Relaxed structures from a DFT study of OH adsorbed on α-quartz SiO2(10-10) with 7.6 vicinal silanols per nm²

They can include metastable forms and reference structures, such as a clean host or a free molecule. Learned potentials proposed many of the starting structures, and made any amorphous part.

A slab (H21O71Si30, net moment 1 μB), relaxed in r2SCAN+rVV10 with the first 50 atoms held:
122
Lattice="11.1211 0 0 0.9374 11.7659 0 0 0 26" pbc="T T F"
O 2.27 1.44 5
O 9.13 3.794 5
O 4.869 6.147 5
O 11.729 8.5 5
O 7.468 10.853 5
H 1.326 1.627 5.058
H 8.186 3.98 5.058
H 3.925 6.333 5.058
H 10.785 8.686 5.058
H 6.524 11.04 5.058
H 9.507 0.821 5.15
H 5.245 3.174 5.15
H 0.985 5.527 5.15
H 7.845 7.88 5.15
H 3.584 10.234 5.15
O 10.154 1.363 5.607
O 5.894 3.716 5.607
O 1.633 6.069 5.607
O 8.493 8.422 5.607
O 4.232 10.776 5.607
Si 2.844 0.477 6.166
Si 9.704 2.83 6.166
Si 5.443 5.183 6.166
Si 1.182 7.536 6.166
Si 8.042 9.889 6.166
O 4.239 1.069 6.729
O 11.099 3.422 6.729
O 6.838 5.776 6.729
O 2.577 8.129 6.729
O 9.437 10.482 6.729
O 1.736 0.404 7.335
O 8.596 2.757 7.335
O 4.335 5.111 7.335
O 11.195 7.464 7.335
O 6.935 9.817 7.335
O 6.589 1.14 7.897
O 2.328 3.493 7.897
O 9.188 5.846 7.897
O 4.928 8.199 7.897
O 11.788 10.553 7.897
Si 5.005 1.33 8.123
Si 0.744 3.684 8.123
Si 7.604 6.037 8.123
Si 3.343 8.39 8.123
Si 10.203 10.743 8.123
Si 8.002 1.723 8.425
Si 3.741 4.076 8.425
Si 10.601 6.429 8.425
Si 6.34 8.782 8.425
Si 2.079 11.135 8.425
O 4.744 2.836 8.65
O 9.007 0.483 8.652
O 0.482 5.189 8.653
O 7.342 7.542 8.653
O 3.082 9.895 8.651
O 4.449 0.285 9.227
O 11.32 2.631 9.213
O 7.052 4.99 9.223
O 2.797 7.345 9.224
O 9.616 9.688 9.195
O 0.956 0.153 9.821
O 7.807 2.506 9.817
O 3.556 4.869 9.817
O 10.389 7.212 9.815
O 6.125 9.566 9.819
Si 0.668 1.638 10.391
Si 7.472 3.974 10.403
Si 3.208 6.333 10.409
Si 10.025 8.68 10.383
Si 5.831 11.043 10.409
O 2.025 2.213 11.065
O 8.801 4.539 11.135
O 11.34 9.279 11.104
O 7.182 11.614 11.087
O 4.514 6.907 11.179
O 10.582 1.561 11.45
O 6.221 3.845 11.414
O 1.932 6.201 11.389
O 8.772 8.545 11.389
O 4.618 10.937 11.476
O 2.607 9.314 12.206
O 9.556 11.742 12.233
O 4.312 2.285 12.412
O 11.146 4.642 12.401
O 6.859 7.033 12.438
Si 7.035 0.184 12.457
Si 2.727 2.55 12.483
Si 9.556 4.886 12.519
Si 1.037 9.594 12.452
Si 10.05 0.61 12.647
Si 5.268 7.252 12.567
Si 4.015 9.999 12.648
Si 5.773 2.94 12.685
Si 1.481 5.31 12.665
Si 8.333 7.67 12.683
O 6.812 1.724 12.88
O 2.527 4.1 12.868
O 9.356 6.44 12.886
O 12.007 11.144 12.865
O 5.034 8.796 12.978
O 2.092 1.598 13.654
O 9.002 3.928 13.723
O 11.639 8.633 13.671
O 7.49 10.965 13.651
O 4.736 6.266 13.758
H 2.565 0.017 13.934
H 1.169 1.73 13.925
H 10.71 8.695 13.948
O 10.108 1.454 14.024
H 9.68 2.334 14.022
O 5.926 3.83 14.026
H 8.067 3.987 13.979
H 5.482 4.702 14.037
O 1.634 6.197 14.007
H 3.797 6.299 14.005
H 1.214 7.083 14
O 8.523 8.567 14.01
H 8.129 9.47 13.978
O 3.82 10.853 14.016
H 6.755 11.267 14.253
O 4.619 0.077 15.177
H 5.186 11.17 15.771

A slab (H21O71Si30, net moment 1 μB), relaxed in r2SCAN+rVV10 with the first 50 atoms held:
122
Lattice="11.1211 0 0 0.9374 11.7659 0 0 0 26" pbc="T T F"
O 2.27 1.44 5
O 9.13 3.794 5
O 4.869 6.147 5
O 11.729 8.5 5
O 7.468 10.853 5
H 1.326 1.627 5.058
H 8.186 3.98 5.058
H 3.925 6.333 5.058
H 10.785 8.686 5.058
H 6.524 11.04 5.058
H 9.507 0.821 5.15
H 5.245 3.174 5.15
H 0.985 5.527 5.15
H 7.845 7.88 5.15
H 3.584 10.234 5.15
O 10.154 1.363 5.607
O 5.894 3.716 5.607
O 1.633 6.069 5.607
O 8.493 8.422 5.607
O 4.232 10.776 5.607
Si 2.844 0.477 6.166
Si 9.704 2.83 6.166
Si 5.443 5.183 6.166
Si 1.182 7.536 6.166
Si 8.042 9.889 6.166
O 4.239 1.069 6.729
O 11.099 3.422 6.729
O 6.838 5.776 6.729
O 2.577 8.129 6.729
O 9.437 10.482 6.729
O 1.736 0.404 7.335
O 8.596 2.757 7.335
O 4.335 5.111 7.335
O 11.195 7.464 7.335
O 6.935 9.817 7.335
O 6.589 1.14 7.897
O 2.328 3.493 7.897
O 9.188 5.846 7.897
O 4.928 8.199 7.897
O 11.788 10.553 7.897
Si 5.005 1.33 8.123
Si 0.744 3.684 8.123
Si 7.604 6.037 8.123
Si 3.343 8.39 8.123
Si 10.203 10.743 8.123
Si 8.002 1.723 8.425
Si 3.741 4.076 8.425
Si 10.601 6.429 8.425
Si 6.34 8.782 8.425
Si 2.079 11.135 8.425
O 9.005 0.483 8.65
O 4.743 2.835 8.653
O 0.482 5.189 8.653
O 7.343 7.542 8.651
O 3.085 9.895 8.652
O 4.46 0.277 9.213
O 11.313 2.637 9.223
O 7.058 4.992 9.225
O 2.756 7.335 9.195
O 9.648 9.697 9.227
O 0.947 0.153 9.817
O 7.817 2.516 9.817
O 3.529 4.859 9.815
O 10.387 7.213 9.819
O 6.154 9.566 9.821
Si 0.611 1.621 10.402
Si 7.47 3.981 10.409
Si 3.165 6.327 10.383
Si 10.092 8.69 10.409
Si 5.864 11.05 10.391
O 1.941 2.186 11.135
O 4.479 6.926 11.105
O 11.444 9.261 11.089
O 7.22 11.625 11.069
O 8.777 4.554 11.18
O 10.482 1.492 11.414
O 6.194 3.848 11.39
O 1.911 6.191 11.388
O 4.655 10.971 11.448
O 8.879 8.584 11.476
O 6.868 6.962 12.208
O 2.694 9.387 12.241
O 4.287 2.288 12.4
O 11.12 4.679 12.44
O 9.509 11.698 12.411
Si 6.987 0.197 12.485
Si 2.697 2.533 12.519
Si 5.297 7.241 12.454
Si 1.11 9.596 12.461
Si 9.53 4.899 12.568
Si 8.277 7.646 12.648
Si 4.127 10.023 12.648
Si 10.033 0.587 12.685
Si 5.742 2.957 12.665
Si 1.474 5.316 12.684
O 6.787 1.746 12.87
O 2.497 4.087 12.886
O 5.147 8.792 12.866
O 0.887 11.137 12.882
O 9.295 6.443 12.978
O 2.143 1.575 13.722
O 4.778 6.281 13.672
O 11.743 8.611 13.652
O 7.291 11.01 13.657
O 8.996 3.914 13.759
H 3.848 6.341 13.948
H 7.765 9.431 13.936
H 6.368 11.14 13.927
O 10.185 1.477 14.026
H 1.208 1.635 13.978
H 9.741 2.35 14.037
O 5.892 3.844 14.008
H 8.057 3.948 14.005
H 5.473 4.73 14
O 1.666 6.215 14.01
H 1.269 7.118 13.978
O 8.082 8.5 14.016
O 4.19 10.869 14.024
H 3.761 11.749 14.022
H 11.009 8.91 14.257
O 9.816 9.477 15.184
H 9.445 8.802 15.776

A slab (H21O71Si30, net moment 1 μB), relaxed in r2SCAN+rVV10 with the first 50 atoms held:
122
Lattice="11.1211 0 0 0.9374 11.7659 0 0 0 26" pbc="T T F"
O 2.27 1.44 5
O 9.13 3.794 5
O 4.869 6.147 5
O 11.729 8.5 5
O 7.468 10.853 5
H 1.326 1.627 5.058
H 8.186 3.98 5.058
H 3.925 6.333 5.058
H 10.785 8.686 5.058
H 6.524 11.04 5.058
H 9.507 0.821 5.15
H 5.245 3.174 5.15
H 0.985 5.527 5.15
H 7.845 7.88 5.15
H 3.584 10.234 5.15
O 10.154 1.363 5.607
O 5.894 3.716 5.607
O 1.633 6.069 5.607
O 8.493 8.422 5.607
O 4.232 10.776 5.607
Si 2.844 0.477 6.166
Si 9.704 2.83 6.166
Si 5.443 5.183 6.166
Si 1.182 7.536 6.166
Si 8.042 9.889 6.166
O 4.239 1.069 6.729
O 11.099 3.422 6.729
O 6.838 5.776 6.729
O 2.577 8.129 6.729
O 9.437 10.482 6.729
O 1.736 0.404 7.335
O 8.596 2.757 7.335
O 4.335 5.111 7.335
O 11.195 7.464 7.335
O 6.935 9.817 7.335
O 6.589 1.14 7.897
O 2.328 3.493 7.897
O 9.188 5.846 7.897
O 4.928 8.199 7.897
O 11.788 10.553 7.897
Si 5.005 1.33 8.123
Si 0.744 3.684 8.123
Si 7.604 6.037 8.123
Si 3.343 8.39 8.123
Si 10.203 10.743 8.123
Si 8.002 1.723 8.425
Si 3.741 4.076 8.425
Si 10.601 6.429 8.425
Si 6.34 8.782 8.425
Si 2.079 11.135 8.425
O 9.005 0.483 8.654
O 4.744 2.836 8.651
O 0.483 5.188 8.653
O 7.344 7.542 8.651
O 3.082 9.895 8.651
O 4.465 0.287 9.236
O 11.303 2.632 9.209
O 7.059 4.993 9.225
O 2.792 7.339 9.215
O 9.633 9.69 9.206
O 0.943 0.152 9.818
O 7.8 2.514 9.819
O 3.545 4.86 9.818
O 10.393 7.211 9.817
O 6.13 9.562 9.818
Si 0.622 1.628 10.388
Si 7.499 3.99 10.405
Si 3.215 6.333 10.399
Si 10.052 8.684 10.392
Si 5.835 11.036 10.416
O 1.962 2.207 11.086
O 8.837 4.552 11.125
O 4.542 6.892 11.136
O 11.377 9.267 11.108
O 7.201 11.578 11.099
O 10.516 1.527 11.426
O 6.26 3.909 11.443
O 1.955 6.217 11.4
O 8.802 8.559 11.404
O 4.625 10.932 11.478
O 2.647 9.316 12.236
O 4.316 2.266 12.289
O 9.538 11.697 12.32
O 11.175 4.658 12.401
O 6.885 6.985 12.377
Si 7.017 0.186 12.476
Si 2.733 2.541 12.459
Si 9.588 4.909 12.512
Si 5.298 7.227 12.524
Si 1.077 9.59 12.458
Si 5.754 2.934 12.627
Si 10.043 0.59 12.661
Si 1.516 5.313 12.668
Si 8.328 7.67 12.674
Si 4.066 9.994 12.682
O 6.826 1.751 12.827
O 2.56 4.095 12.848
O 9.374 6.457 12.898
O 5.084 8.765 12.934
O 0.9 11.141 12.863
O 2.188 1.605 13.682
O 9.041 3.937 13.712
O 4.759 6.229 13.71
O 11.676 8.626 13.675
O 7.37 11.054 13.704
O 10.135 1.455 14.023
H 1.267 1.696 13.971
H 9.722 2.341 14.013
O 5.761 3.731 14.045
H 8.121 4.017 13.997
H 5.367 4.633 14.04
O 1.676 6.185 14.019
H 3.834 6.318 13.993
H 1.259 7.072 14.019
O 8.427 8.562 14.012
H 10.761 8.715 13.979
H 7.986 9.437 14.02
H 3.651 11.734 14.019
O 3.971 10.814 14.056
H 6.79 11.528 14.33
H 5.233 2.079 15.198
O 5.067 1.133 15.406

A slab (H21O71Si30, net moment 1 μB), relaxed in r2SCAN+rVV10 with the first 50 atoms held:
122
Lattice="11.1211 0 0 0.9374 11.7659 0 0 0 26" pbc="T T F"
O 2.27 1.44 5
O 9.13 3.794 5
O 4.869 6.147 5
O 11.729 8.5 5
O 7.468 10.853 5
H 1.326 1.627 5.058
H 8.186 3.98 5.058
H 3.925 6.333 5.058
H 10.785 8.686 5.058
H 6.524 11.04 5.058
H 9.507 0.821 5.15
H 5.245 3.174 5.15
H 0.985 5.527 5.15
H 7.845 7.88 5.15
H 3.584 10.234 5.15
O 10.154 1.363 5.607
O 5.894 3.716 5.607
O 1.633 6.069 5.607
O 8.493 8.422 5.607
O 4.232 10.776 5.607
Si 2.844 0.477 6.166
Si 9.704 2.83 6.166
Si 5.443 5.183 6.166
Si 1.182 7.536 6.166
Si 8.042 9.889 6.166
O 4.239 1.069 6.729
O 11.099 3.422 6.729
O 6.838 5.776 6.729
O 2.577 8.129 6.729
O 9.437 10.482 6.729
O 1.736 0.404 7.335
O 8.596 2.757 7.335
O 4.335 5.111 7.335
O 11.195 7.464 7.335
O 6.935 9.817 7.335
O 6.589 1.14 7.897
O 2.328 3.493 7.897
O 9.188 5.846 7.897
O 4.928 8.199 7.897
O 11.788 10.553 7.897
Si 5.005 1.33 8.123
Si 0.744 3.684 8.123
Si 7.604 6.037 8.123
Si 3.343 8.39 8.123
Si 10.203 10.743 8.123
Si 8.002 1.723 8.425
Si 3.741 4.076 8.425
Si 10.601 6.429 8.425
Si 6.34 8.782 8.425
Si 2.079 11.135 8.425
O 9.004 0.482 8.653
O 4.743 2.835 8.653
O 0.483 5.189 8.651
O 7.346 7.542 8.652
O 3.083 9.895 8.65
O 4.453 0.283 9.223
O 11.32 2.639 9.225
O 7.017 4.982 9.196
O 2.788 7.345 9.228
O 9.658 9.69 9.213
O 0.957 0.163 9.817
O 7.79 2.506 9.815
O 3.527 4.86 9.819
O 10.415 7.213 9.821
O 6.145 9.565 9.817
Si 0.61 1.627 10.409
Si 7.424 3.974 10.383
Si 3.229 6.337 10.41
Si 10.127 8.698 10.391
Si 5.81 11.033 10.403
O 8.738 4.571 11.109
O 4.578 6.906 11.095
O 11.484 9.272 11.067
O 7.141 11.598 11.135
O 1.917 2.2 11.179
O 10.456 1.495 11.39
O 6.17 3.837 11.387
O 4.561 10.905 11.415
O 2.012 6.229 11.472
O 8.92 8.62 11.451
O 11.127 4.606 12.211
O 6.955 7.037 12.232
O 4.26 2.325 12.442
O 2.65 9.345 12.412
O 9.486 11.701 12.4
Si 6.958 0.18 12.518
Si 9.556 4.887 12.456
Si 5.372 7.244 12.462
Si 1.065 9.611 12.484
Si 2.669 2.546 12.568
Si 1.415 5.292 12.648
Si 8.386 7.67 12.647
Si 10.003 0.604 12.665
Si 5.734 2.963 12.683
Si 4.11 10.001 12.686
O 6.758 1.734 12.884
O 9.405 6.438 12.867
O 5.149 8.785 12.884
O 11.987 11.16 12.87
O 2.436 4.091 12.976
O 9.037 3.928 13.676
O 4.895 6.261 13.659
O 11.553 8.658 13.656
O 7.342 10.989 13.723
O 2.134 1.563 13.76
H 0.904 7.078 13.934
H 10.631 8.79 13.929
O 10.154 1.491 14.008
H 1.196 1.598 14.007
H 9.734 2.377 14.001
O 5.928 3.861 14.009
H 8.107 3.987 13.951
H 5.534 4.765 13.978
O 1.224 6.149 14.015
O 8.444 8.513 14.025
H 8.016 9.395 14.023
O 4.261 10.891 14.026
H 6.407 11.051 13.98
H 3.816 11.763 14.038
H 4.163 6.559 14.267
O 2.963 7.122 15.197
H 2.577 6.444 15.775
